Calculations on a Ga atom (with a share of the trapped electrons; neighbours O at 1.87, 1.88 and 1.98 Å; nearest metal Ga at 2.53 Å; 1.46 Å from the defect) at an O vacancy (charge 0; the missing O was bonded to 2 Ga and 1 Zn; nearest metals Ga at 1.4 Å, Ga at 1.5 Å, Zn at 2.8 Å, In at 2.9 Å and In at 3.4 Å) in amorphous InGaZnO4 with LAK on r2SCAN geometries (remark: such values missed their lab check; a learned potential made the glass; includes a lasting rearrangement of the glass) yield a ⁷¹Ga quadrupolar coupling constant C_Q of 15.7 MHz and a quadrupolar asymmetry of 0.85.